Simulation summary

BaYbB2O6 [R-3] | DFT-r2SCAN | volume: 13.9 Å³ per atom
CoPt3Al4 [R3], at 3 GPa | PET-OMat-S (machine-learned potential) | volume: 14.0 Å³ per atom
SrTlO₆I [P312, trigonal] | PBEsol+D3 | volume: 15.6 Å³ per atom
Hf2TiTe6 [P-3m1] | HSE06+D3(BJ) | volume: 26.8 Å³ per atom
HfTi2Zr6Ag3 [Cmmm] | DFT-PBEsol | volume: 19.8 Å³ per atom
Sr₂Mo₄Si₃GeC₂ [I4mm, tetragonal] | DFT-r2SCAN | volume: 16.7 Å³ per atom
HfNi₂P₂ [P3̄m1, trigonal] | PET-OMAD-S (machine-learned potential) | volume: 13.9 Å³ per atom
HfTaPdSb₃ [I2₁2₁2₁, orthorhombic] | vdW-DF2 | volume: 23.6 Å³ per atom